{"formula": "CmSI", "sg": "Pmmn", "xc": "r²SCAN+rVV10", "elastic shear modulus [GPa]": 13, "Young's modulus (Y) [GPa]": 31}
{"formula": "orthorhombic CdNaAs", "sg": "Pnma, No. 62", "xc": "DFT (r2SCAN)", "E_form [eV per atom]": -0.51}
{"formula": "monoclinic SeI2O6", "sg": "C2/c, No. 15", "xc": "r²SCAN+rVV10", "E_form [eV per atom]": -0.36}
{"formula": "rhombohedral Os5Mo2Th3", "sg": "R-3m, No. 166", "xc": "DFT (r2SCAN)", "crystal density [g/cc]": 15.88, "decomposition energy (negative if stable) [meV atom⁻¹]": 52, "energy of cohesion [eV per atom]": 7.13, "electronic density of states at the Fermi level N(EF) [per eV per atom]": 0.93}
{"formula": "monoclinic Co2Fe8Ba3K2As10", "sg": "C2/m, No. 12", "case": "u: 6.9, double counting: fixed, bands: r2scan, kelvin: 600", "xc": "r²SCAN+DMFT at 600 K with U = 6.9 eV and a fixed double counting", "magnetic-ion contribution to the states at the poorer edge of the DMFT gap (0 if there is no gap or a wide band sets it) [%]": 0.00}
{"formula": "trigonal AlFe2Sb", "sg": "P3m1, No. 156", "xc": "r²SCAN+rVV10", "remark": "the magnetic order is undecided", "net magnetization [μB per atom]": 0.00}
{"formula": "rhombohedral Fe3MnTiZr", "sg": "R3m, No. 160", "xc": "DFT (r2SCAN)", "B0 [GPa]": 136}
{"formula": "Ce3EuErN5", "sg": "P21/m", "xc": "DFT (r2SCAN)", "decomposition energy (negative if stable) [meV atom⁻¹]": 16, "electronic density of states at the Fermi level N(EF) [per eV per atom]": 0.74}